Simulation summary

Formula & Space group & Case & Theory & Remark & Result \\
\hline
andalusite-type Al2GeO5 (101) & - & O termination above O and AlGe, from the bulk band edges & HSE06 hybrid DFT & - & VBM depth below vacuum 8.86 eV \\
Zn3BeS4 (zinc beryllium sulfide) & #215 & (110) facet, ZnBeS2 termination above S, from the bulk band edges & HSE06 hybrid DFT & - & VBM depth below vacuum 6.91 eV \\
monoclinic ZrO2 & #14 & gallium substitutional on zirconium neighboring a scandium substitutional on zirconium & r2SCAN meta-GGA & the host may rearrange around Ga_Zr–Sc_Zr(0) & (0/2-) transition level above the valence band 0.72 eV \\
Cd3ZnTe4 (cadmium zinc telluride) & #215 & interstitial tellurium & HSE06 hybrid DFT & - & (1+/0) donor level above the valence band 0.35 eV; (1+/0) donor level below the conduction band 1.36 eV \\